Calculated properties

According to VASP (PBEsol), Ge grown at 700 °C and doped with Ga to 10^20 cm⁻³ (remark: in holes, at the solubility limit) has a log10 of the doping limit per cm³ of 20.83.
At the VASP (PBEsol) level, copper-doped SnSe with a dopant concentration of 10^19 cm⁻³, grown at 500 °C and anion share 1 (remark: in holes, at the solubility limit) shows a log10 of the doping limit per cm³ of 20.13.
At the HSE (25% exact exchange in Si, 33% in Ge) defect energies with mass action level, 10^18.5 cm⁻³ B-doped Si–10 at.% Ge grown at a temperature of 900 °C (remark: in holes, at the solubility limit) shows a log10 of the doping limit per cm³ of 18.94.
At the HSE (33% exact exchange) defect energies in mass action level, GaAs grown in a hydrogen ambient (10^−1 bar, 900 °C, anion share 0.7) with Be at a doping level of 10^19.2 cm⁻³ and given a post-growth anneal at 400 °C (remark: in holes, at the solubility limit) shows a log10 of the doping limit per cm³ of 19.91.